Q: What does r²SCAN give for tetragonal HfZrON2 in I4mm, #107?
A: The hole mass (in the ab plane) is 0.46 m_e.

Q: What does r²SCAN give for tetragonal KTl(CN)4 in I4_1/a, #88?
A: The field gradient Vzz (K) is -0.25 ×10²¹ V/m², the field gradient's asymmetry (K) is 0.00, the quadrupole coupling size (K) is 0.368 MHz, the highest NQR line (K) is 0.184 MHz, the field gradient Vzz (Tl) is 0.38 ×10²¹ V/m² and the field gradient's asymmetry (Tl) is 0.00.

Q: What does r²SCAN give for tetragonal ordered Mn3Ga0.5Al0.5 in P4/mmm, #123?
A: The plasma frequency is 3.16 eV, the rms Fermi velocity is 2.89 ×10⁵ m/s, the resistivity times mean free path is 14.9 ×10⁻¹⁶ Ω m², the lowest plasma frequency is 1.61 eV, the highest plasma frequency is 3.71 eV and the resistivity times mean free path along best axis is 11.2 ×10⁻¹⁶ Ω m².

Q: What does r²SCAN give for tetragonal Sc3TiCu4 in P4/mmm, #123?
A: The largest spin moment within a sphere is 0.68 μB.

Q: What does r2SCAN+rVV10 give for tetragonal SrLa2InO in P4/mmm, #123?
A: The colour CIELAB (L*) is 78, the colour CIELAB (a*) is 2, the colour CIELAB (b*) is 3 and the colour CIELAB (C*) is 3.

Q: What does r²SCAN give for orthorhombic AlTaO4 in Cmmm, #65?
A: The shear modulus is 134 GPa, the Young's modulus is 338 GPa, the Poisson ratio is 0.26, the density is 7.29 g/cm³, the hydrostatic bulk modulus is 231 GPa and the universal anisotropy index is 1.4.
When AlTaO4 (alumotantite, Pbcn) is measured, the density is 7.47 g/cm³.

Task: estimate the r²SCAN result for monoclinic SrMg9Al3 in C2/m, #12.
Answer: nearest neighbours (Al–Al) 2.87 Å, nearest neighbours (Mg–Al) 2.87 Å, nearest neighbours (Mg–Mg) 2.96 Å and nearest neighbours (Sr–Mg) 3.57 Å

Task: estimate the r²SCAN result for Sc3IrCu2 in P-3m1.
Answer: calculated band gap 0.00 eV

Q: What does r²SCAN give for Cu3Ge in Imm2?
A: The reflectance (450 nm) is 64 %, the reflectance (550 nm) is 70 %, the reflectance (633 nm) is 69 % and the reflectance (650 nm) is 69 %.

Q: What does r²SCAN give for Sc2ZnAl9 in P4/mmm?
A: The bulk modulus is 91 GPa.

Task: estimate the r²SCAN result for pyrostilpnite (Ag3SbS3).
Answer: bulk over shear modulus 2.87, longitudinal sound speed 2.73 km/s, transverse sound speed 1.33 km/s, mean sound speed 1.50 km/s, Debye temperature 159 K and minimum lattice thermal conductivity 0.38 W/(m K)

Q: What does r2SCAN+rVV10 give for rhombohedral NbMo2Te4Se2 in R3m, #160?
A: The states at the Fermi level is 0.26 per eV per atom.